- (0 0 1) monoclinic TiHfN surface (C2/m), 9.7 Å thick layer: SevenNet-l3i5 (machine-learned potential) surface energy γ 1.13 J m⁻²
- monoclinic Al2Hg3ZnBa2Ge2 (C2): PET-OMat-S (machine-learned potential) S-wave velocity of the polycrystalline material 1.653 km s⁻¹, θD from elastic constants 186.9 K
- GaTa2C MAX phase (P63/mmc), chromium incorporated on the tantalum sublattice, 1-in-16 replacement: v2-sregTM average DOS within approximately ±0.4 eV of the Fermi level 0.387 states/eV per atom
- monoclinic AlRu2Sc8 (Cm), tungsten incorporated on the scandium sublattice (5-fold site), 1-in-24 replacement: OFR2 (remark: doubtful: the average over energy may be far from the value at the Fermi level itself, and can even change the other way) average DOS within approximately ±0.4 eV of the Fermi level 0.808 states/eV per atom
- monoclinic ScLu3C3 (Cc): HSE atomic volume 15.3 A^3/atom
- monoclinic Pb5SnSeTe3S2 (Pm): r²SCAN atomic volume 32.3 A^3/atom
- orthorhombic Sn2CaBaO6 (Pmn21), sulfur incorporated on the oxygen sublattice (site 1 of 4), 1-in-24 replacement: MS-B86bl theoretical widest DOS gap near the Fermi level EF 1.486 eV, theoretical energy gap between occupied and unoccupied states 1.486 eV
- rock-salt PbTe (Fm-3m), Hf substituting for Pb, 1 in 16: mTASK (remark: doubtful) total magnetization of the cell 2 μ_B
- IrAgPtNiAl4 (Amm2): GGA-PBEsol ΔEf -0.62 eV per atom
- MgNiO3 (Pnma), (100) surface, 7.7 Å film: AM05 (remark: doubtful: it includes the strain energy of another functional's geometry) surface energy γ 1.56 J m⁻²
- monoclinic Rh3MgB (C2), copper incorporated on the magnesium sublattice, 1-in-6 replacement: PET-OMAD-S (machine-learned potential) substitution energy 1.33 eV
- orthorhombic NiFe2Te2 (Ibam): r2SCAN+D3(BJ) ΔEf -0.06 eV per atom